According to harmonic transition-state theory on RPBE//rev-vdW-DF2, *SiClI₃ → *SiI₃ + *Cl on Mo₃Si(110) (Si-terminated) (remark: only an estimate, as no saddle converged; further bonds break past the saddle) has a 200 °C forward rate constant, log10(k/s⁻¹) of 3.7, a 300 °C forward rate constant, log10(k/s⁻¹) of 5.4, a 400 °C forward rate constant, log10(k/s⁻¹) of 6.6, a base-10 logarithm of the per-site reverse rate constant in s⁻¹ at 300 °C and unit coverages of 2.3 and a log10 of the reactive sticking coefficient at 300 °C of -5.3.
At the PBE0-D3(BJ)//ωB97X-D3(BJ) level, the reaction MoCl₂(CO)(g) → MoCl₂(g) + CO(g) (remark: not checked against measurements; a ground state's spin is unsure) shows a BDE(0 K) of 1.21 eV.
According to r2SCAN+rVV10, perovskite CaTiO3 with 1 Y for Ti and 1 Ta for Ti in 8 formula units (lowest arrangement found, stress-free, space group P1, pseudocubic axes a ≤ b ≤ c) (remark: not checked against measurements; includes local shifts around the defects) has a mean polar displacement Δ_Ti along a of 0.041 Å, a mean Ti polar displacement ⟨u_b⟩ of 0.004 Å and a c component of the average Ti polar displacement of 0.009 Å.
At the PW6B95-D3(BJ)//ωB97X-D3(BJ) level, the prereaction complex for the ligand exchange Al(CH₃)₂Cl(g) + AlH₃(g) → AlH(CH₃)₂(g) + AlH₂Cl(g) (multiplicity: singlet) (remark: not checked against measurements) shows a 298 K enthalpy referenced to the isolated reactants of -111.8 kJ/mol.
According to HSE06 + Boltzmann transport with a constant relaxation time, Pd₃Pb₂As (Cmc2₁) (structure relaxed with r2SCAN, axes chosen so that a > b > c) (remark: the same calculation in r2SCAN missed its lab check on Hall coefficients for a constant mean free path) has an ordinary Hall effect (OHE) coefficient in a weak a-axis magnetic field at 295 K (negative for electrons) of -3.71 ×10⁻¹⁰ m³/C, an ordinary R_H (B ∥ b, B → 0, 295 K) of -2.32 ×10⁻¹⁰ m³/C, an initial slope dρ_H/dB of the ordinary Hall resistivity at 295 K for B ∥ c (negative if electron-like) of -5.66 ×10⁻¹⁰ m³/C and a 295 K ordinary Hall coeff. (low field, avg. over directions, − for electrons, + for holes) of -3.89 ×10⁻¹⁰ m³/C.
According to PBE0-D3(BJ) on r2SCAN+rVV10 geometries, the reaction P=O + HF → P(F)-OH of one molecule with one P=O bond in phosphosilicate glass (PSG) with P:Si = 1:8 (Si₃₂P₄O₇₄ model) (at one 1.45 Å bond picked for a low product, with the attacked P bonded to 4 O, and the double bond's O to 1 P) (remark: the same calculation in r2SCAN+rVV10 missed its lab check on reaction energies; the glass is a bond-switching model) has a Δ_rE relative to the infinitely separated molecule and glass, negative if exoergic of -0.34 eV.
According to PBEsol on rescaled r2SCAN geometries, a suspended 1.2 nm diameter [100]-oriented nanowire of PtAl (P2₁3) (periodic Al₁₉Pt₁₉ cell of 38 atoms, current parallel to the wire, at 300 K) (remark: not checked against measurements) has a G_ball of 3.48 G₀, a ballistic conductance per unit cross-sectional area of 0.239 ×10¹⁵ S/m², a Sharvin conductance per unit area relative to the bulk value of 1.15 and a conductivity relative to bulk at the same constant relaxation time of 0.446.
At the HSE06 on r2SCAN geometries level, an O atom (bonded to 1 In, 1 Ga and 2 Zn; to 2 In, 1 Ga and 1 Zn without the defect; 3.43 Å from the defect) at an O vacancy (charge +2; the missing O was bonded to 1 In, 1 Ga and 1 Zn; nearest metals Ga at 2.0 Å, Zn at 2.1 Å, In at 2.3 Å, Ga at 2.6 Å and Ga at 3.3 Å) in low-density a-InGaZnO₄ model with ρ = 5.53 g·cm⁻³ (remark: such values missed their lab check; a learned potential made the glass; includes a lasting rearrangement of the glass; the sign means little, as η is near 1) shows a ¹⁷O quadrupolar coupling constant C_Q of 2.74 MHz.